DFT results

Q: What does DD-PBE0 give for missing oxygen atom in amorphous In-Ga-Zn oxide with In, Ga and Zn in the atomic ratio 2:1:2 (realization no. 7 of the 161-atom cell, electron chemical potential at the CBM, atomic reference ½O2) (remark: a learned potential made the glass; not checked against measurements; the highest saddle's energy is only estimated)?
A: The ΔEf(min) + ΔEm(long-range) for charge state +2 is 3.83 eV.

Q: What does r²SCAN-D4//ωB97X-D3(BJ) give for the gas-phase dissociation HfF(OH)3 → Hf(OH)3 + F (remark: not checked against measurements)?
A: The BDE(0 K) is 6.88 eV.

Q: What does PBEsol with a finer k-mesh on r²SCAN+rVV10 geometries give for a wurtzite Al0.67Sc0.33N(0001) film sandwiched between Ir-terminated IrAl(001) electrodes under short-circuit conditions (8-cation-plane alloy film, zigzag-chain minority-cation order, CsCl-type IrAl strained to match, abrupt contacts, single-domain state) (remark: the same calculation in HSE06 missed its lab check; the electrode is strained by up to 5.7%)?
A: The conduction-band offset from the electrode Fermi level (P away from the interface) is 1.43 eV, the EC − EF at the interface that the polarisation points towards is 1.00 eV, the Schottky barrier for holes ΦBp (P away from the contact) is 1.26 eV and the hole barrier Φh at the interface with positive bound polarization charge is 1.69 eV.

Task: estimate the HSE06 result for interstitial B in monoclinic HfO2 [P21/c] (in its lowest form at each charge) (remark: not checked against measurements).
Answer: lowest principal value of the force dipole tensor at defect charge q = +1, Fermi level at the top of the valence band (positive when it dilates the crystal) 1.6 eV, intermediate principal value of the elastic dipole tensor (positive = expansive) for charge state +1, Fermi level at the VBM 8.2 eV and largest principal value of the elastic dipole tensor in charge state +1 with the Fermi level at the VBM (positive for lattice expansion) 9.5 eV

Task: estimate the transition-state theory on rev-vdW-DF2//r²SCAN+rVV10 result for the reaction Hf(NMe2)4 → C8H23HfN4* + H* (by C-H scission; Hf(NMe2)4 = tetrakis(dimethylamido)hafnium) at a full inhibitor layer of butanal (bound by butanal → C4H7O* + ½ H2; 3.8 per nm²), less one molecule per cell, on clean Ru(0001) surface (at a gas pressure of 10 Pa, in a 1.57 nm² simulation cell) (remark: not checked against measurements; assumes that the H is carried off; with estimated vibrations).
Answer: log10 of the net rate per site in s⁻¹ at 150 °C, for this reaction in the absence of competing ones -3.5, log10 of the net rate per site in s⁻¹ at 250 °C, for this reaction in the absence of competing ones -4.1 and log10 of the net rate per site in s⁻¹ at 350 °C, for this reaction in the absence of competing ones -4.5

Q: What does transition-state theory on optB88-vdW//r²SCAN+rVV10 give for the reaction [C4H8O]H* + HfCl4 → [C4H8O]HfCl3* + HCl at a full inhibitor layer of butanal (bound by butanal + H* → C4H9O*; 3.0 per nm²), less one molecule per cell, on hydroxylated m-ZrO2(-111), bridging OH coverage 4.5 nm⁻² (at a gas pressure of 10 Pa, in a 1.33 nm² simulation cell) (remark: not checked against measurements; an unconfirmed saddle; with estimated vibrations)?
A: The log10 of the net rate per site in s⁻¹ at 150 °C, for this reaction in the absence of competing ones is -13.0, the log10 of the net rate per site in s⁻¹ at 250 °C, for this reaction in the absence of competing ones is -8.1 and the log10 of the net rate per site in s⁻¹ at 350 °C, for this reaction in the absence of competing ones is -4.6.

Task: estimate the scalar-relativistic r²SCAN result for the Fe–Ir pair (neutral atoms, isolated) (spin treatment: unrestricted, state: lowest found).
Answer: S² expectation value at an internuclear distance of 1.3 Å 0.75, S² expectation value at an internuclear distance of 1.4 Å 0.76, S² expectation value at an internuclear distance of 1.5 Å 8.79, S² expectation value at an internuclear distance of 1.6 Å 8.80, S² expectation value at an internuclear distance of 1.8 Å 8.82 and S² expectation value at an internuclear distance of 2 Å 8.82

Q: What does r²SCAN give for a Zn atom (bonded to 5 O; 2.81 Å from the defect) at an O vacancy holding one H (charge -1; as H on metal; the missing O was bonded to 3 In and 1 Zn; nearest metals Zn at 1.7 Å, In at 2.0 Å, In at 2.3 Å, In at 2.3 Å and Zn at 3.0 Å) in amorphous InGaZnO4 (remark: such values missed their lab check; a learned potential made the glass; it may ionize in a larger cell; metals trap two of the electrons, and in HSE06 such forms are almost never as stable as charge +1)?
A: The ⁶⁷Zn quadrupole coupling C_Q (eQV_zz/h) is 25.0 MHz and the η (EFG) is 0.40.

Task: estimate the HISS result for amorphous indium gallium zinc oxide (In:Ga:Zn = 1:1:2 in atomic ratio) with interstitial oxygen (at a site where it rests at charge 0 as a peroxide ion, with O bonded to Ga at 2.14 Å, Zn at 2.16 Å, In at 2.22 Å, and O bonded to Ga at 1.91 Å, Zn at 2.10 Å, Zn at 2.11 Å, Fermi level at the conduction band minimum, against ½O2) (remark: a learned potential made the glass; not checked against measurements, and a related check on crystals missed; one site in one model).
Answer: charged-state formation energy (q = 0) 1.23 eV and charged-state formation energy (q = -2) -1.46 eV

Task: estimate the ωB97M-V/C-PCM//B3LYP-D4 result for the aqueous reaction H3PO4 + GeCl3(OGeH3) → P(O)(OH)2(OGeCl3) + GeH3(OH) (undissociated molecules at 1 mol/L in pure water, no explicit solvent) (remark: checked against only a few measurements).
Answer: change in Gibbs energy on reaction at 25 °C 21.9 kJ/mol

Q: What does harmonic transition-state theory on RPBE//rev-vdW-DF2 give for SiH2OC(CH3)(CHC(CH3)(O))* → SiHOC(CH3)(CHC(CH3)(O))* + H* on Si-terminated CoSi2(111) (remark: no saddle, as the path falls straight to the products)?
A: The base-10 logarithm of the forward reaction rate constant in s⁻¹ at 200 °C is 13.0, the base-10 logarithm of the forward reaction rate constant in s⁻¹ at 300 °C is 13.1, the base-10 logarithm of the forward reaction rate constant in s⁻¹ at 400 °C is 13.1 and the log10(k_rev/s⁻¹) at 300 °C, per site at unit coverages is 9.7.

Task: estimate the PBE0-D3(BJ) result for gaseous Hf(NMe2)3(OSiH3).
Answer: R(Hf-N), central atom-ligand 2.023 Å, R(Hf-O), central atom-ligand 1.967 Å, IAO partial charge of the central Hf atom 1.43 e and net Bader charge on the Hf center 2.50 e

Q: What does ωB97M-V//ωB97X-D3(BJ) give for loss of Cl⁻ from gaseous BeCl⁻ leaving a neutral Be atom (remark: not checked against measurements)?
A: The dissociation energy at 0 K is 1.50 eV.

Task: estimate the r²SCAN result for tantalum nitride [P-6m2] (structure type WC, shear plane (10-10), shear direction [-12-10], other σij = 0).
Answer: E_strain at shear strain γ = 1.4% 1.5 meV atom⁻¹, E_strain at shear strain γ = 3.5% 9.6 meV atom⁻¹, E_strain at shear strain γ = 7% 39.5 meV atom⁻¹, E_strain at shear strain γ = 10.5% 88.6 meV atom⁻¹, E_strain at shear strain γ = 14% 155.4 meV atom⁻¹ and E_strain at shear strain γ = 17.5% 236.7 meV atom⁻¹

Q: What does HSE06 ΔSCF on r²SCAN geometries give for a complex of F on the O site and Zr on the Si site in quartz (silica) [P3_221] (charge +1, atom: O with 1 Si at 1.62 Å and 1 Zr at 1.90 Å, 1.9 Å from the defect) (remark: such values missed their lab check)?
A: The ΔBE(O 1s) vs. defect-free bulk is -0.10 eV.

Q: What does r²SCAN with semicore states give for an O atom (bonded to 1 In and 3 Zn at 1.93 to 2.07 Å) in amorphous In-Zn-O with In:Zn = 2:1 (non-defective cell, melt-quench realization 2) (remark: such values missed their lab check; a learned potential made the glass)?
A: The ¹⁷O quadrupolar coupling constant C_Q is 2.61 MHz.

Task: estimate the optB88-vdW//rev-vdW-DF2 result for the elementary step *NH3 + *F → *NH2 + *HF on the Si-terminated RhSi(011) surface (MnP structure, b < a < c) (remark: not checked against measurements).
Answer: reaction energy with each species adsorbed separately 1.55 eV

Task: estimate the PBEsol result for Pca2₁ HfO2 with 6.25% Gd on cation sites and 3.12% F on anion sites (fully relaxed, single Hf30Gd2O62F2 SQS) (remark: not checked against measurements).
Answer: unit-cell parameter a 5.252 Å, unit-cell parameter b 5.045 Å and unit-cell edge c 5.072 Å

Task: estimate the r²SCAN+rVV10//rev-vdW-DF2 result for SiH4/W(110) (remark: the same calculation in rev-vdW-DF2 missed its lab check on binding energies).
Answer: Gibbs adsorption energy within the harmonic approximation at 200 °C and 10 Pa -2.05 eV, Gibbs adsorption energy within the harmonic approximation at 300 °C and 10 Pa -1.81 eV and Gibbs adsorption energy within the harmonic approximation at 400 °C and 10 Pa -1.57 eV

Q: What does harmonic transition-state theory on RPBE//rev-vdW-DF2 give for the conversion of adsorbed Ir(CH2CHCH2)2 and adsorbed oxygen into adsorbed Ir(CH2CHCH2)(CH2CHCH) and adsorbed OH on Ir(111) (remark: the barrier may be far too high, as the path may not begin at the reactant's lowest pose)?
A: The log10 of the forward rate constant in site⁻¹ s⁻¹ at 200 °C and unit coverages is 1.3, the log10 of the forward rate constant in site⁻¹ s⁻¹ at 300 °C and unit coverages is 3.5, the log10 of the forward rate constant in site⁻¹ s⁻¹ at 400 °C and unit coverages is 4.9 and the log10(k_rev/s⁻¹) at 300 °C, per site at unit coverages is 2.9.

Q: What does rev-vdW-DF2 give for Mn(CO)5I as a crystalline solid (molecular crystal, space group Cmcm, 2 formula units per primitive cell) (remark: this method missed its lab check on differences between like compounds; probably too high, as the crystal has no thermal expansion or disorder)?
A: The entropy change on sublimation at 298 K and 1 bar is 197 J/(mol K).

Task: estimate the RPBE//rev-vdW-DF2 result for NH* + O* → OH* + N* on the silicon-terminated (10-12) surface of TaSi2 (remark: not checked against measurements; the surface itself rearranges).
Answer: reaction energy with each species adsorbed separately 0.86 eV

Q: What does r²SCAN on HSE06 geometries give for antisite Ga on the N sublattice in hexagonal gallium nitride (charge +3, spin 1/2, about Cs symmetry, nucleus: N with 4 Ga at 1.85 to 1.97 Å, 3.49 Å from the atom with the most spin, mean of 2 alike) (remark: this charge is never the stable one; in a test radical the isotropic part was over 25% off the all-electron value)?
A: The ¹⁴N Fermi contact hyperfine constant is 7.47 MHz and the axial part b of the ¹⁴N hyperfine interaction (A∥ = a_iso + 2b) is 1.67 MHz.

Task: estimate the r²SCAN on r²SCAN+rVV10 geometries result for a surface Cu atom (bonded to 9 Cu, and to Cl of the adsorbate; level with the adsorbate-free surface's top heavy atom; one of 3 alike) beside adsorbed atomic Cl on bare Cu(111) (coverage 1.14 per nm²).
Answer: initial-state Bader charge of Cu (no core hole) 0.13 e and QTAIM charge of Cu in the presence of the core hole, including the hole's charge 0.63 e

Q: What does LDA give for monoclinic (P21/c) Hf0.5Zr0.5O2 with Dy on 12.5% of the cation sites and compensating vacancies on 3.12% of the O sites (stress-free, one quasi-random Hf14Zr14Dy4O62 cell) (remark: not checked against measurements)?
A: The shortest edge length of the pseudo-cubic unit cell is 5.118 Å, the intermediate pseudocubic lattice parameter is 5.173 Å and the largest pseudocubic lattice parameter is 5.263 Å.

Q: What does r²SCAN ΔSCF give for a Ga atom (neighbours O at 1.90, 1.96, 1.98, 2.05, 2.09 and 2.11 Å; nearest metal In at 3.01 Å) in amorphous In-Ga-Zn oxide (In:Ga:Zn = 4:1:1) (defect-free, quenched sample 3) (remark: not checked against measurements; a learned potential made the glass)?
A: The Ga 2p chemical shift in binding energy, referenced to the average of all Ga sites in the defect-free film is -0.10 eV.

Q: What does LDA give for wurtzite ZnO with Mg on 33.3% of the cation sites ((0001) film at +2% biaxial strain, one quasi-random Zn32Mg16O48 cell, uniform polarization reversal through the layered hexagonal structure) (remark: the same calculation in r2SCAN+rVV10 missed its lab check; real films switch at far lower fields)?
A: The intrinsic coercive field for forward switching, from the steepest slope of the energy path is 14.8 MV/cm and the ideal coercive field from the steepest point of the switching energy profile, backward is 14.8 MV/cm.

Q: What does scalar-relativistic r²SCAN give for the Ar–Sc pair (neutral atoms, isolated) (lowest electronic state found, interaction energy divided by the bare nuclear Coulomb repulsion) (remark: not checked against measurements)?
A: The screening function at an interatomic distance of 3 Å is 8.33e-05, the screening function at an interatomic distance of 3.25 Å is 5.38e-05 and the screening function at an interatomic distance of 3.5 Å is 3.26e-05.

Q: What does r²SCAN+rVV10 give for the reaction N(surface) + 3/2 Cl2(g) → 3 Cl(surface) + 1/2 N2(g) on restructured clean β-Si3N4(0001) after N-to-Cl exchange of 0.7 N nm⁻² at 3 Cl per N removed (1.50 nm² surface cell) (remark: not checked against measurements; a rebuilt layer, which a real surface needn't reach; its edge-sharing tetrahedra may be unusually reactive)?
A: The average reaction energy from zero to this coverage is -8.53 eV.

Task: estimate the r²SCAN-D4/SMD//B3LYP-D4 with no outer waters result for the aqueous conversion of [Fe(CN)5(H2O)]³⁻ (octahedral, singlet, ligand bound by 5 C) to [Fe(CN)5]³⁻ (trigonal bipyramidal, quintet, ligand bound by 5 C) (balanced by liquid water; ligand, in any protonation state: cyanide) (remark: not checked against measurements; a species may have a lower form).
Answer: standard Gibbs energy change at 25 °C 138.8 kJ/mol

Task: estimate the HSE06 result for substitutional nitrogen (N_O) with additional fluorine near the a-Al2O3/a-InGaZnO4 heterointerface (6.5 angstroms inside the InGaZnO4 (amorphous) from interface 1) (remark: one site in one model; the glass itself may hold the carrier; includes a wider rearrangement of the stack; this method missed its lab check).
Answer: Et − Ev (0/-2), a-InGaZnO4 2.38 eV

Task: estimate the r²SCAN-D4//rev-vdW-DF2 result for solid Ce(C5HMe4)3 (C5HMe4 has SMILES Cc1c(C)c(C)[cH-]c1C) (molecular crystal, space group R-3, 2 formula units per primitive cell) (remark: the same calculation in rev-vdW-DF2 missed its lab check on differences between like compounds).
Answer: static sublimation energy without vibrational contributions 135.7 kJ/mol, ΔH_sub(298 K) 131.6 kJ/mol and D4 dispersion contribution to the static sublimation energy 91.7 kJ/mol